1. Pb7Se6Te(001) in C2/m, slab thickness = 9.6 Å: GGA-PBEsol surface energy 0.33 J/m²
2. Ba3SrTa2O9 in P-3m1: GGA-PBEsol (remark: doubtful: the result may have an error that comes from the set-up or the analysis) electron effective mass 0.68 electron masses